First-principles data

At the r2SCAN level, Cl on C's site in 4H-SiC [P63mc] (on the hexagonal site of C, net spin 1 μB at charge 0 and 0 μB at charge -1) (remark: the carrier changes its orbital on the way; such barriers missed their lab check, and real ones can be far lower) shows a classical barrier for electron capture at charge state 0 (configuration-coordinate diagram) of 0.04 eV, a Marcus activation energy for electron capture by the defect in charge state 0 of 0.04 eV and a Marcus barrier for valence-band hole capture by the -1 charge state of 2.06 eV.
At the HISS level, B on Ga's site next to a vacancy of Ga in wurtzite GaN [P63mc] (net spin 2 μB at charge -1 and 1 μB at charge -2) (remark: from an extrapolated curve; such barriers missed their lab check, and real ones can be far lower) shows a classical barrier for electron capture at charge state -1 (configuration-coordinate diagram) of 0.37 eV and a classical hole-capture energy barrier from the crossing of the configuration-coordinate curves, initial charge -2 of 1.03 eV.
At the DD-r2SCAN level, Ir on Ga's site in InGaZnO4 [P2/m] (with its cations ordered, net spin 0 μB at charge +2 and 1 μB at charge +1) (remark: a lower electronic state was found; such barriers missed their lab check, and real ones can be far lower) shows a classical barrier for electron capture at charge state +2 (configuration-coordinate diagram) of 0.18 eV, a Marcus activation energy for electron capture by the defect in charge state +2 of 0.21 eV, a classical hole-capture energy barrier from the crossing of the configuration-coordinate curves, initial charge +1 of 0.07 eV and a Marcus barrier for valence-band hole capture by the +1 charge state of 0.04 eV.
According to HISS, a substitutional Pt impurity adjacent to a substitutional Zn impurity in diamond cubic elemental silicon (net spin 0 μB at charge 0 and 1 μB at charge -1) (remark: from an extrapolated curve; such barriers missed their lab check, and real ones can be far lower) has a classical barrier for electron capture at charge state 0 (configuration-coordinate diagram) of 0.07 eV.
According to HISS, a Hg-for-Zr substitution in monoclinic zirconium oxide [#14] (net spin 1 μB at charge -1 and 0 μB at charge -2) (remark: one charge is never the lowest (negative U); the carrier changes its orbital on the way; the host also self-traps holes; from an extrapolated curve; such barriers missed their lab check, and real ones can be far lower) has a classical hole-capture energy barrier from the crossing of the configuration-coordinate curves, initial charge -2 of 0.13 eV.
According to HSE06, interstitial N in beta-Si3N4 [P63/m] (net spin 1 μB at charge 0 and 0 μB at charge -1, in a metastable form at charge 0) (remark: from an extrapolated curve; such barriers missed their lab check, and real ones can be far lower) has a classical hole-capture energy barrier from the crossing of the configuration-coordinate curves, initial charge -1 of 0.03 eV.
According to DD-r2SCAN, a Mo interstitial in m-hafnium dioxide (net spin 1 μB at charge +3 and 2 μB at charge +2, in a metastable form at charge +3) (remark: the host also self-traps holes; such barriers missed their lab check, and real ones can be far lower) has a classical hole-capture energy barrier from the crossing of the configuration-coordinate curves, initial charge +2 of 1.03 eV and a Marcus barrier for valence-band hole capture by the +2 charge state of 0.96 eV.
At the HISS level, a vacancy of O next to a vacancy of O in beta-Ga2O3 [C2/m] (on the O site with 3 Ga neighbours at a mean 1.91 Å and the O site with 3 Ga neighbours at a mean 1.87 Å, net spin 0 μB at charge +2 and 1 μB at charge +1) (remark: one charge is never the lowest (negative U); from an extrapolated curve; such barriers missed their lab check, and real ones can be far lower) shows a classical barrier for electron capture at charge state +2 (configuration-coordinate diagram) of 0.00 eV and a Marcus activation energy for electron capture by the defect in charge state +2 of 0.00 eV.
According to HSE06, a substitutional Pt impurity in alpha-germanium (net spin 0 μB at charge 0 and 1 μB at charge -1) (remark: the spin is unsure; the carrier changes its orbital on the way; from an extrapolated curve; such barriers missed their lab check, and real ones can be far lower) has a classical barrier for electron capture at charge state 0 (configuration-coordinate diagram) of 0.17 eV.
At the HISS level, an As-for-O substitution in α-quartz silicon(IV) oxide [#154] (net spin 1 μB at charge +2 and 0 μB at charge +1, in a metastable form at charge +2) (remark: the spin is unsure; one vibration describes it poorly; a lower state was found; such barriers missed their lab check, and real ones can be far lower) shows a classical hole-capture energy barrier from the crossing of the configuration-coordinate curves, initial charge +1 of 0.00 eV and a Marcus barrier for valence-band hole capture by the +1 charge state of 0.00 eV.
According to r2SCAN, a Co-for-Hf substitution in HfZrO4 (hafnium zirconate) [#7] (net spin 2 μB at charge +1 and 3 μB at charge 0, in a metastable form at charge 0) (remark: the same atoms are lower as another defect; a lower electronic state was found; the host also self-traps holes; from an extrapolated curve; such barriers missed their lab check, and real ones can be far lower) has a classical hole-capture energy barrier from the crossing of the configuration-coordinate curves, initial charge 0 of 0.05 eV and a Marcus barrier for valence-band hole capture by the 0 charge state of 0.05 eV.
According to HSE06, a Ca-for-Al substitution in α-aluminium oxide [#167] (net spin 1 μB at charge 0 and 0 μB at charge -1) (remark: from an extrapolated curve; such barriers missed their lab check, and real ones can be far lower) has a classical hole-capture energy barrier from the crossing of the configuration-coordinate curves, initial charge -1 of 0.00 eV and a Marcus barrier for valence-band hole capture by the -1 charge state of 0.03 eV.
According to DD-r2SCAN, P on O's site in bixbyite In2O3 [Ia-3] (net spin 1 μB at charge +2 and 0 μB at charge +1) (remark: it has rearranged away from the named sites; one charge is never the lowest (negative U); such barriers missed their lab check, and real ones can be far lower) has a classical barrier for electron capture at charge state +2 (configuration-coordinate diagram) of 0.08 eV and a Marcus activation energy for electron capture by the defect in charge state +2 of 0.10 eV.